First-principles data

Q: What does r²SCAN give for Ru2Co2Ni3 (Cmmm)?
A: The total magnetic moment per atom is 1.23 μB/atom.